DFT results

Compound & Space group & System & Method & Lattice constant a [Å] & Lattice constant c [Å] & Mean distance from the doped site to its 6 nearest neighbours [Å] & Change in volume per atom [%] \\
\hline
ZrNb$_2$N$_3$ & R32 & C$_{N}$ defect, 4.17% C & r2SCAN meta-GGA & 5.264 & 16.66 & 2.229 & 0.210 \\
ferroelectric LiNbO3 & R3c & Er substituting for Nb, 1 in 8 & DFT (PBEsol) & 5.156 & 13.94 & 2.120 & 1.631 \\